DFT results

According to transition-state theory with Eckart tunneling on ωB97M-V//ωB97X-D3(BJ), the gas-phase protolysis Al(CH3)3 + PH3 → Al(CH3)2(PH2) + CH4 (remark: this method missed its lab check on rates) has a log10 of the rate constant in cm³ molecule⁻¹ s⁻¹ (100 °C, high-pressure limit) of -26.5, a log10 of the rate constant in cm³ molecule⁻¹ s⁻¹ (200 °C, high-pressure limit) of -23.7, a log10 of the rate constant in cm³ molecule⁻¹ s⁻¹ (300 °C, high-pressure limit) of -21.9 and a log10 of the rate constant in cm³ molecule⁻¹ s⁻¹ (400 °C, high-pressure limit) of -20.5.